Within rev-vdW-DF2, an ordered monolayer of the carboxylic acid C19H38O2 (R-COOH → RCOO* + ½ H2, R = octadecyl) on bare Ag(111) (remark: not checked against measurements; a small difference, which magnifies errors) is found to have a ΔE per added molecule (3.97 → 4.63 molecules/nm², ΔE < 0 favorable) of -1.6 eV and a ΔE per added molecule (4.63 → 5.56 molecules/nm², ΔE < 0 favorable) of -2.0 eV. Within r²SCAN+rVV10, an O atom (bonded to C, and to In of the surface; accepting an H bond from O) of intact adsorbed acetylacetone (enol) on bare InP(110) (coverage 0.68 per nm²) is found to have a d_O-C of 1.27 Å, a distance from adsorbate O to the bonded surface In atom of 2.31 Å, a H···A contact length of the accepted hydrogen bond (D = O) of 1.52 Å and a height h above the top non-H atom of the adsorbate-free slab of 1.2 Å. the reaction of HF with Ga(OH)<sub>2</sub>(H<sub>2</sub>O)–OGa(OH)<sub>2</sub>(H<sub>2</sub>O) (model compound for Ga<sub>2</sub>O<sub>3</sub>) that cleaves the Ga–O linkage in aqueous solution (3 added explicit waters, c(etchant) = 1 mol/L, via initial addition of the new group to the metal) was studied in ωB97M-V/SMD//B3LYP-D4 (remark: this method missed its lab check; includes the metal's uptake of water; the metal may hold too few waters; forms with a further bridge, which can be much lower, were left out), where its free energy of the pre-reaction complex with respect to the isolated reactants at 25 °C equals -5.2 kJ mol⁻¹, its activation free energy from the separated reactants to the first transition state (Ga–F bond formation) at 25 °C equals 23.8 kJ mol⁻¹, its relative free energy of the pre-cleavage intermediate carrying a new non-aqua ligand on the metal (25 °C, sum of isolated reactants set to zero) equals -23.9 kJ mol⁻¹, its ΔG of TS2 vs. separated reactants (Ga–O cleavage, 25 °C) equals 7.0 kJ mol⁻¹ and its Gibbs free energy of the product complex relative to the separated reactants at 25 °C equals -11.9 kJ mol⁻¹. The (V<sub>O</sub> + V<sub>O</sub>) complex in N2 O1 Si2 (Cmc2<sub>1</sub>) (charge +1, spin 1/2, about Cs symmetry, nucleus: N with 3 Si at 1.69 to 1.75 Å, 1.69 Å from the atom with the most spin, mean of 2 alike) was studied in DD-PBE0 on HSE06 geometries (remark: this charge is never the stable one), where its isotropic hyperfine parameter A<sub>iso</sub> of ¹⁴N equals 12.1 MHz, its nitrogen-14 anisotropic hyperfine parameter (A∥ − a)/2 equals 2.78 MHz, its C<sub>Q</sub>(¹⁴N) equals -1.95 MHz and its ∫(ρ↑ − ρ↓) dV over the atom's Voronoi cell equals 0.052 electrons. An In atom (neighbours O at 2.05, 2.06, 2.06 and 2.07 Å; H at 1.98 Å; nearest metal Zn at 2.98 Å; 1.98 Å from the defect) at interstitial H (charge 0; as H on metal; nearest metals Zn at 1.6 Å, In at 2.0 Å, Zn at 2.5 Å, Zn at 2.7 Å and Ga at 3.0 Å) in amorphous InGaZnO<sub>4</sub> (a-InGaZnO<sub>4</sub>) was studied in HSE06 on r²SCAN geometries (remark: a learned potential made the glass; the structure isn't a minimum in HSE06; this method's Ga and In couplings were 30 to 70% too small in two measured radicals; the isotropic part lacks core polarization; this form is never the stable one in HSE06), where its isotropic hyperfine constant A<sub>iso</sub> of ¹¹⁵In equals -294 MHz, its A<sub>min</sub>(¹¹⁵In) (hyperfine principal value of smallest magnitude) equals -267 MHz, its principal value of A(¹¹⁵In) with the second-largest magnitude equals -301 MHz and its principal value of A(¹¹⁵In) with the largest magnitude equals -313 MHz. Within r²SCAN+rVV10, the reaction [C11H19O2]* + RuO4 → [C11H19O2]O2RuO2* at a full inhibitor layer of 2,2,6,6-tetramethyl-3,5-heptanedione (enol) (bound by Hthd + OH* → C11H19O2* + H2O; 1.4 per nm²), less one molecule per cell, on amorphous SiO2 with 4.1 OH per nm² (1.45 nm² cell) (remark: not checked against measurements; one patch of a glass that a learned potential made; other bonds change too; the slab has a lower form) is found to have a ΔE<sub>rxn</sub> (separated reactants → adsorbed products) of -1.49 eV. A Ga atom (bonded to 5 O; 3.57 Å from the defect) at an O vacancy holding one H (charge -1; as H on metal; the missing O was bonded to 3 Ga; nearest metals Ga at 1.5 Å, Ga at 1.7 Å, Ga at 1.9 Å, Ga at 3.3 Å and Ga at 3.5 Å) in non-crystalline Ga-Zn oxide of metal composition Ga:Zn = 5:1 was studied in DFT (r2SCAN) (remark: such values missed their lab check; a learned potential made the glass; metals trap two of the electrons, and in HSE06 such forms are almost never as stable as charge +1), where its nuclear quadrupole coupling constant C_Q of ⁷¹Ga equals -22.2 MHz and its η (EFG) equals 0.17. An In atom (bonded to 5 O at 2.08 to 2.21 Å) in amorphous In-Ga-Zn oxide (In:Ga:Zn = 3:1:1) (defect-free, quenched sample 1) was studied in r²SCAN with semicore states (remark: such values missed their lab check, which had only other elements; a learned potential made the glass), where its ¹¹⁵In nuclear quadrupole coupling constant (C_Q) equals 180 MHz. HCl adsorbed on the Al/Co-terminated CoAl(110) surface was studied in detailed balance with unit sticking on r²SCAN+rVV10//rev-vdW-DF2 (remark: the same calculation in rev-vdW-DF2 missed its lab check on binding energies; the slab's lower magnetic state isn't used), where its log10(k<sub>des</sub>/s⁻¹) at 200 °C equals 11.4, its log10(k<sub>des</sub>/s⁻¹) at 300 °C equals 11.8 and its log10(k<sub>des</sub>/s⁻¹) at 400 °C equals 12.0. HCl adsorbed on the Al/Ir-terminated IrAl(110) surface was studied in detailed balance with unit sticking on r²SCAN+rVV10//rev-vdW-DF2 (remark: the same calculation in rev-vdW-DF2 missed its lab check on binding energies), where its log10(k<sub>des</sub>/s⁻¹) at 200 °C equals 11.3, its log10(k<sub>des</sub>/s⁻¹) at 300 °C equals 11.7 and its log10(k<sub>des</sub>/s⁻¹) at 400 °C equals 12.0. Within r²SCAN+rVV10, H2 adsorbed on a full inhibitor layer of 1,2,4-triazole (bound by triazole + OH* → C2H2N3* + H2O; 2.7 per nm²) on amorphous Al2O3 with 7.2 OH per nm² (1.11 nm² cell) (remark: one patch of a glass that a learned potential made; the slab has a lower form) is found to have a dipole moment change per cell upon adsorption (positive end outward = positive) of -0.01 e Å, a ΔE<sub>ZPE</sub> of adsorption of 0.10 eV and a harmonic entropy change of adsorption, ΔS<sub>ads</sub>(250 °C, 1 bar) of -98 J/(mol K). Within ωB97M-V//ωB97X-D3(BJ), the gas-phase ion-pair formation e⁻ + MoFCl5 → MoFCl4⁺ + Cl⁻ + e⁻ (remark: not checked against measurements) is found to have a minimum energy thermochemically required for the reaction at 0 K of 6.94 eV. Al on Si's site next to interstitial Na in diamond cubic Si (Fd-3m) (charge 0, atom: Na with 1 Al at 2.53 Å and 9 Si at 2.53 to 2.79 Å, part of the defect) was studied in HSE06 ΔSCF on r²SCAN geometries (remark: such values missed their lab check, which had only other elements; one k-point can split like atoms by about 0.3 eV), where its Na 1s core-level binding energy shift relative to interstitial Na in charge state +1 equals -0.50 eV. Mg and Hf co-doped wurtzite AlN (16.7% and 16.7% of cation sites, respectively) ((0001) film, equibiaxial strain -3%, one SQS realization, cell contents Al<sub>32</sub>Mg<sub>8</sub>Hf<sub>8</sub>N<sub>48</sub>) was studied in DFT (LDA) (remark: the same calculation in r2SCAN+rVV10 missed its lab check), where its electromechanical coupling coefficient k_t² equals 8.5 %. The Mn<sub>Si</sub> defect in beta-SiC (lowest-energy configuration for each charge state) was studied in hybrid DFT (HSE06) (remark: not checked against measurements), where its Fermi level above E<sub>V</sub> at which the stable charge state changes between +1 and 0, for a hydrostatic volume change of -1.5% equals 1.197 eV, its Fermi level above E<sub>V</sub> at which the stable charge state changes between +1 and 0, for a hydrostatic volume change of +1.5% equals 1.119 eV, its thermodynamic transition level +1/0 above the valence band edge for -2% biaxial strain on (001), in the most stable defect orientation equals 0.968 eV, its thermodynamic transition level +1/0 above the valence band edge for +2% biaxial strain on (001), in the most stable defect orientation equals 0.857 eV, its ε(+1/0) − E<sub>VBM</sub> for the lowest-energy orientation under [110] uniaxial stress at -1% strain equals 1.062 eV and its ε(+1/0) − E<sub>VBM</sub> for the lowest-energy orientation under [110] uniaxial stress at +1% strain equals 1.054 eV. Nb1 Rh3 (P6<sub>3</sub>/mmc) was studied in r²SCAN + Boltzmann transport (remark: this method missed its lab check), where its ρ<sub>a</sub>(673 K), phonon-limited equals 27.2 μΩ cm, its electrical resistivity due to phonon scattering at 673 K, current along c equals 24.9 μΩ cm and its phonon-limited electrical resistivity at 673 K, averaged over directions equals 26.4 μΩ cm.